{"compound": "InGaZnO4 (amorphous, low density, 5.53 g/cm³)", "system": "In atom (with a share of the trapped electrons; neighbours O at 2.13, 2.15, 2.19 and 2.35 Å; nearest metal In at 3.10 Å; 1.92 Å from the defect) at an O vacancy (charge 0; the missing O was bonded to 2 In and 2 Zn; nearest metals In at 1.6 Å, In at 1.9 Å, Zn at 2.4 Å, Zn at 3.1 Å and Ga at 3.6 Å)", "method": "HSE06 ΔSCF on r2SCAN geometries", "remark": "not checked against measurements; a learned potential made the glass", "XPS chemical shift ΔEb of the In 3d level relative to its mean in the defect-free film [eV]": -0.22}